Calculated properties

gas-phase dissociative electron attachment e⁻ + nPrNH2 → CH3CH2CHNH2⁻ + H, parent molecule: propylamine
functional: ωB97M-V//ωB97X-D3(BJ)
remark: not checked against measurements
reaction threshold energy from thermochemistry at 0 K: 4.20 eV

gas-phase dissociative ionization e⁻ + MoCl4(NCMe)2 → MoCl4(NCMe)⁺ + MeCN + 2 e⁻, NCMe: acetonitrile
functional: ωB97M-V//ωB97X-D3(BJ)
remark: not checked against measurements
reaction threshold energy from thermochemistry at 0 K: 8.74 eV

gas-phase dissociative ionization e⁻ + HfCl3(NHMe) → HfCl2(NHMe) + Cl⁺ + 2 e⁻
functional: ωB97M-V//ωB97X-D3(BJ)
remark: not checked against measurements
reaction threshold energy from thermochemistry at 0 K: 18.30 eV

gas-phase DI process e⁻ + RhO(OH) → 2e⁻ + RhO⁺ + OH
functional: B2GP-PLYP-D3(BJ)//ωB97X-D3(BJ)
remark: not checked against measurements
reaction threshold energy from thermochemistry at 0 K: 11.74 eV